DFT results

Crystal	System	Theory	Result
first transition state in the aqueous cleavage of the Si-N bond of Si(OSiH3)3-NHSiH3 (a cluster model of silicon oxynitride) by F⁻	3 further explicit waters, etchant at 1 mol/L, associative path; at this point: Si-O forms and H transfer	ωB97M-V/SMD//B3LYP-D4	Si-N Wiberg bond order (bond to the leaving group) 0.80; IAO-derived charge of the silicon center 1.82 e; IAO charge q(N) of the leaving atom -1.17 e; Si-O WBO (bond being formed) 0.25
fifth transition state in the aqueous cleavage of the Si-N bond of Si(NH2)2(OH)-NHSiH3 (a cluster model of silicon nitride) by water (helped by H2SO4)	3 further explicit waters, etchant at 1 mol/L, its parts already together, associative path; at this point: Si-N breaks	ωB97M-V/SMD//B3LYP-D4	Si-N Wiberg bond order (bond to the leaving group) 0.04; IAO-derived charge of the silicon center 1.88 e; IAO charge q(N) of the leaving atom -1.02 e
first transition state in the aqueous cleavage of the Si-N bond of Si(OPO(OH)2)(OH)2-NHSiH3 (a cluster model of nitride in phosphoric acid) by water	3 further explicit waters, in pure water, associative path; at this point: Si-O forms	ωB97M-V/SMD//B3LYP-D4	Si-N Wiberg bond order (bond to the leaving group) 0.51; IAO-derived charge of the silicon center 1.88 e; IAO charge q(N) of the leaving atom -0.95 e; Si-O WBO (bond being formed) 0.22
the second transition state in the aqueous cleavage of the Si-N bond of Si(NH2)3-NHBH2 (a cluster model of SiBN) by HF2⁻	3 further explicit waters, etchant at 1 mol/L, associative path; at this point: H transfer	ωB97M-V/SMD//B3LYP-D4	Si-N Wiberg bond order (bond to the leaving group) 0.56; IAO-derived charge of the silicon center 1.74 e; IAO charge q(N) of the leaving atom -0.91 e
fourth transition state in the aqueous cleavage of the Si-N bond of Si(NH2)2F-NHSiH3 (a cluster model of silicon nitride) by H2F3⁻	3 further explicit waters, etchant at 1 mol/L, associative path; at this point: 2 H transfers	ωB97M-V/SMD//B3LYP-D4	Si-N Wiberg bond order (bond to the leaving group) 0.65; IAO-derived charge of the silicon center 1.84 e; IAO charge q(N) of the leaving atom -1.20 e
the first intermediate in the aqueous cleavage of the Si-N bond of Si(NHSiH3)2(OH)-NHSiH3 (a cluster model of silicon nitride) by H2SO4	3 further explicit waters, etchant at 1 mol/L, its parts already together, associative path; at this point: adduct	ωB97M-V/SMD//B3LYP-D4	Si-N Wiberg bond order (bond to the leaving group) 0.70; IAO-derived charge of the silicon center 1.74 e; IAO charge q(N) of the leaving atom -1.14 e
fourth transition state in the aqueous cleavage of the Si-N bond of Si(NH2)2F-NHSiH3 (a cluster model of silicon nitride) by water	1 further explicit water, in pure water, associative path; at this point: Si-N breaks	ωB97M-V/SMD//B3LYP-D4	Si-N Wiberg bond order (bond to the leaving group) 0.14; IAO-derived charge of the silicon center 1.83 e; IAO charge q(N) of the leaving atom -0.99 e
the second transition state in the aqueous cleavage of the Si-N bond of Si(NH2)2F-NHSiH3 (a cluster model of silicon nitride) by NH3	3 further explicit waters, etchant at 1 mol/L, associative path; at this point: H transfer	ωB97M-V/SMD//B3LYP-D4	Si-N Wiberg bond order (bond to the leaving group) 0.73; IAO-derived charge of the silicon center 1.78 e; IAO charge q(N) of the leaving atom -1.18 e
second transition state in the aqueous cleavage of the Si-N bond of Si(OH)2-NH in the ring Si(OH)2NH(SiH2NH)3 (a cluster model of silicon nitride) by H3PO4	3 further explicit waters, etchant at 1 mol/L, associative path; at this point: Si-N breaks	ωB97M-V/SMD//B3LYP-D4	Si-N Wiberg bond order (bond to the leaving group) 0.14; IAO-derived charge of the silicon center 1.85 e; IAO charge q(N) of the leaving atom -1.00 e
the second intermediate in the aqueous cleavage of the Si-N bond of Si(NHSiH3)2F-NHSiH3 (a cluster model of silicon nitride) by HF2⁻ with NH4⁺	3 further explicit waters, etchant at 1 mol/L, its parts already together, associative path; at this point: adduct	ωB97M-V/SMD//B3LYP-D4	Si-N Wiberg bond order (bond to the leaving group) 0.53; IAO-derived charge of the silicon center 1.83 e; IAO charge q(N) of the leaving atom -0.96 e
second intermediate in the aqueous cleavage of the Si-N bond of Si(NH2)3-N(SiH3)2 (a cluster model of silicon nitride) by HF2⁻ with NH4⁺	3 further explicit waters, etchant at 1 mol/L, its parts already together, associative path; at this point: adduct	ωB97M-V/SMD//B3LYP-D4	Si-N Wiberg bond order (bond to the leaving group) 0.74; IAO-derived charge of the silicon center 1.78 e; IAO charge q(N) of the leaving atom -1.33 e; Wiberg bond order (WBO) of the new silicon–fluorine bond 0.49
the second transition state in the aqueous cleavage of the Si-N bond of Si(NH2)2F-NHSiH3 (a cluster model of silicon nitride) by acid hydrolysis with H3O⁺	3 further explicit waters, etchant at 1 mol/L, associative path; at this point: H transfer	ωB97M-V/SMD//B3LYP-D4	Si-N Wiberg bond order (bond to the leaving group) 0.72; IAO-derived charge of the silicon center 1.81 e; IAO charge q(N) of the leaving atom -1.17 e
second intermediate in the aqueous cleavage of the Si-N bond of Si(NH2)2F-NHSiH3 (a cluster model of silicon nitride) by water (helped by acetic acid)	3 further explicit waters, etchant at 1 mol/L, associative path; at this point: adduct	ωB97M-V/SMD//B3LYP-D4	Si-N Wiberg bond order (bond to the leaving group) 0.76; IAO-derived charge of the silicon center 1.81 e; IAO charge q(N) of the leaving atom -1.19 e; Wiberg bond order (WBO) of the new silicon–oxygen bond 0.67
third transition state in the aqueous cleavage of the Si-N bond of Si(NH2)3-NH2 (a cluster model of silicon nitride) by F⁻	3 further explicit waters, etchant at 1 mol/L, associative path; at this point: Si-N breaks	ωB97M-V/SMD//B3LYP-D4	Si-N Wiberg bond order (bond to the leaving group) 0.15; IAO-derived charge of the silicon center 1.81 e; IAO charge q(N) of the leaving atom -0.83 e
third transition state in the aqueous cleavage of the Si-N bond of Si(OSiH3)2(OH)-NHSiH3 (a cluster model of silicon oxynitride) by water	3 further explicit waters, in pure water, associative path; at this point: H transfer	ωB97M-V/SMD//B3LYP-D4	Si-N Wiberg bond order (bond to the leaving group) 0.61; IAO-derived charge of the silicon center 1.82 e; IAO charge q(N) of the leaving atom -1.09 e
fifth intermediate in the aqueous cleavage of the Si-N bond of Si(NH2)3-NHSiF3 (a cluster model of silicon nitride) by HF with H3O⁺	3 further explicit waters, etchant at 1 mol/L, its parts already together, associative path; at this point: adduct	ωB97M-V/SMD//B3LYP-D4	Si-N Wiberg bond order (bond to the leaving group) 0.40; IAO-derived charge of the silicon center 1.78 e; IAO charge q(N) of the leaving atom -1.00 e